Within DFT (PBE), In3NAsSb [P1] is found to have a volume of 26.1 Å³/atom.
Measurements on TiO2 (phase not stated) find an electron affinity of 4.1 eV (from conduction band minimum versus vacuum). Within WC, the (001) facet of TiO2 [Pnma] (18.0 Å film) is found to have an electron affinity of 3.80 eV.
CsCl-type LiMg was studied in DFT (PBE), where its density equals 1.284 g/cm³, its mean distance to the nearest neighbour equals 2.972 Å and its mean distance from Mg to its 12 nearest neighbours equals 3.125 Å.
Aluminum-site lead (site 1 of 2) in ordered In0.4Al0.6As [C2] (1 in 9) was studied in DFT (r2SCAN), where its computed widest gap near the Fermi level equals 0.611 eV and its computed gap between filled and empty levels equals 0.000 eV.